rhombohedral C2Ge2Si3 (R3m), As substituting for Ge (site 1 of 4), 1 out of 12 / HISS / N(E) within ~0.4 eV of EF 0.087 states/eV per atom
orthorhombic CFe2PSc (Cmcm) / DFT (r2SCAN) / N(E) within ~0.4 eV of EF 0.543 states/eV per atom
Nb7V (I4/mmm) / vdW-DF2 / N(E) within ~0.4 eV of EF 1.482 states/eV per atom
cubic K2O6RuTi (Fm-3m), neutral Ru antisite on the Ti site, 40-atom supercell / DFT (PBEsol) / N(E) within ~0.4 eV of EF 0.478 states/eV per atom
orthorhombic Hf2NTi2 (Cmmm) / hybrid DFT (HSE06) / N(E) within ~0.4 eV of EF 0.435 states/eV per atom
PtCu3 (Pm-3m), Fe substituting for Pt, 11.1% Fe / hybrid DFT (HSE06) (remark: doubtful: the run may have ended in a false, metastable or unconverged electronic or spin state) / N(E) within ~0.4 eV of EF 0.273 states/eV per atom / spin polarization near EF -14.43 % / total spin moment per cell 3.296 μ_B / maximum local spin moment 3.100 μ_B
TiZrCN (R3m) / BLYP / N(E) within ~0.4 eV of EF 0.309 states/eV per atom
Ti4AgCu3Al4 (Amm2) / DFT (PBEsol) / N(E) within ~0.4 eV of EF 0.833 states/eV per atom / spin polarization near EF -4.50 % / maximum local spin moment 0.894 μ_B